DFT results

Crystal, Symmetry, Case, Theory, Remark, Result
AsCsCu, C2/m, "neutral vacancy on the As sublattice, 36-atom host supercell", r2SCAN+SOC, -, N(E) within ~0.4 eV of EF 0.503 states/eV per atom
rocksalt AgBr, Fm-3m, "neutral Cu at an interstitial site, 32-atom supercell, Br-rich conditions", optB88-vdW, doubtful: it includes the strain energy of another functional's geometry, formation energy E_f 1.57 eV